First-principles data

When In2GaAl2N5 (R3m) is calculated with r2SCAN meta-GGA, the lattice constant a is 3.275 Å, the lattice constant c is 40.69 Å, the density is 5.578 g/cm³, the mean distance to the nearest neighbour is 1.948 Å, the shortest distance from Ga to its first shell of neighbours is 1.951 Å and the longest distance from Ga to its first shell of neighbours is 1.994 Å. When ScAlN$_{2}$ (Pmc2$_{1}$) is calculated with DFT (PBEsol), the lattice constant a is 3.398 Å, the lattice constant b is 6.103 Å, the lattice constant c is 4.513 Å, the density is 3.547 g/cm³ and the mean distance to the nearest neighbour is 1.938 Å. When LaAgCdSb2 (P3m1) is calculated with HSE06 hybrid DFT, the lattice constant a is 4.692 Å, the lattice constant c is 7.528 Å, the density is 6.972 g/cm³, the mean distance to the nearest neighbour is 2.927 Å, the shortest distance from Cd to its first shell of neighbours is 2.865 Å and the longest distance from Cd to its first shell of neighbours is 2.893 Å. We ran r2SCAN meta-GGA on Cs$_{4}$Pt$_{2}$S$_{2}$TeSe (Cm) (at 4 GPa) and found that its lattice constant a is 8.339 Å, its lattice constant b is 10.43 Å, its lattice constant c is 7.515 Å, its density is 6.793 g/cm³, its mean distance to the nearest neighbour is 2.822 Å and its shortest distance from Se to its first shell of neighbours is 2.470 Å. When Ga$_{2}$AlPAs$_{2}$ (Cm) is calculated with r2SCAN meta-GGA, the lattice constant a is 13.13 Å, the lattice constant b is 3.960 Å, the lattice constant c is 5.600 Å, the density is 4.380 g/cm³, the mean distance to the nearest neighbour is 2.396 Å and the β of the conventional cell is 115.2 °. We ran r2SCAN meta-GGA on Zr$_{2}$Pt$_{2}$GaSb (I-42d) and found that its lattice constant a is 6.292 Å, its lattice constant c is 12.56 Å, its density is 10.20 g/cm³ and its mean distance to the nearest neighbour is 2.684 Å. We ran DFT (PBEsol) on Sn$_{4}$PbSe$_{5}$ (I4/m) (at 4 GPa) and found that its lattice constant a is 9.267 Å, its lattice constant c is 5.857 Å, its density is 7.110 g/cm³, its mean distance to the nearest neighbour is 2.906 Å, its shortest distance from Sn to its first shell of neighbours is 2.900 Å and its longest distance from Sn to its first shell of neighbours is 2.933 Å. We ran r2SCAN meta-GGA on Cs$_{2}$Y$_{2}$S$_{3}$Te (P3m1) (-3% biaxial strain in the (0001) plane) and found that its lattice constant a is 4.059 Å, its lattice constant c is 16.86 Å, its density is 4.606 g/cm³, its mean distance to the nearest neighbour is 2.973 Å, its shortest distance from Y to its first shell of neighbours is 2.755 Å and its longest distance from Y to its first shell of neighbours is 3.025 Å.